Simulation summary

Crystal & Space group & System & Method & Remark & Planar fault energy [mJ/m²] \\
\hline
gallium monoarsenide & #216 & (111) coherent twin boundary, rotation twin, p = 2×10²⁰ cm⁻³ & HSE06 on r2SCAN geometries & not checked against measurements; the cell has little or no gap & 20.5 \\